K2TiN2 [P-3m1] (-1.2% biaxial strain in the (0001) plane) was studied in HSE06 hybrid DFT, where its computed E_gap equals 0.0 eV.
Within HSE06 hybrid DFT, HfTa₂VO₈ [C222] (under 9 GPa pressure) is found to have a computed E_gap of 0.0 eV.
Within DFT-LDA, Tl2VSCl5 [I4mm] (+3% biaxial strain in the (001) plane, other dimensions held) (remark: doubtful: the result may owe much to the strain of another method's geometry) is found to have a computed E_gap of 0.6 eV.
CoNi₂Pd₃ [R32] was studied in rev-vdW-DF2, where its computed E_gap equals 0.0 eV.